{"compound": "reaction Ni(iPr-dad)2(g) + 38 O3(g) → Ni(s) + 12 CO2(g) + 4 HCN(g) + 38 O2(g) + 14 H2O(g)", "system": "iPr-dad: 1,4-diisopropyl-1,4-diazabutadiene", "method": "RPBE//rev-vdW-DF2", "remark": "this method missed its lab check, putting depositions too far uphill", "electronic energy change of the reaction, ΔE [eV]": -128.42, "thermodynamic driving force as ΔG of reaction at 200 °C, each gas at 1 bar [eV]": -149.07, "thermodynamic driving force as ΔG of reaction at 300 °C, each gas at 1 bar [eV]": -153.39, "thermodynamic driving force as ΔG of reaction at 400 °C, each gas at 1 bar [eV]": -157.62}